{"compound": "ScTiN2", "space_group": "No. 166", "method": "r²SCAN+DMFT at 600 K with no U on the anions", "optical spectral weight ratio SW_DMFT/SW_band (0.5 eV cutoff) [%]": 97, "DMFT-calculated visible light transmission (VLT) through a 10 nm metal layer [%]": 75, "solar-weighted absorptance of a smooth, flat surface from dynamical mean-field theory [%]": 45, "DMFT-calculated linear absorption coefficient for 5000 nm light [per μm]": 55.0, "DMFT reflectance at 5000 nm [%]": 96, "energy gap of the paramagnetic phase in the DMFT optical-response calculation [eV]": 0.0}
{"compound": "ordered Hf0.5Ti0.5N", "space_group": "No. 123", "method": "r²SCAN+DMFT at 600 K with no U on the anions", "optical spectral weight ratio SW_DMFT/SW_band (0.5 eV cutoff) [%]": 89, "DMFT-calculated visible light transmission (VLT) through a 10 nm metal layer [%]": 67, "solar-weighted absorptance of a smooth, flat surface from dynamical mean-field theory [%]": 24, "DMFT-calculated linear absorption coefficient for 5000 nm light [per μm]": 73.6, "DMFT reflectance at 5000 nm [%]": 97, "energy gap of the paramagnetic phase in the DMFT optical-response calculation [eV]": 0.0}
{"compound": "TiRuO4", "space_group": "No. 65", "method": "r²SCAN+DMFT at 600 K with no U on the anions", "optical spectral weight ratio SW_DMFT/SW_band (0.5 eV cutoff) [%]": 67, "DMFT-calculated visible light transmission (VLT) through a 10 nm metal layer [%]": 65, "solar-weighted absorptance of a smooth, flat surface from dynamical mean-field theory [%]": 71, "DMFT-calculated linear absorption coefficient for 5000 nm light [per μm]": 22.3, "DMFT reflectance at 5000 nm [%]": 84, "energy gap of the paramagnetic phase in the DMFT optical-response calculation [eV]": 0.0}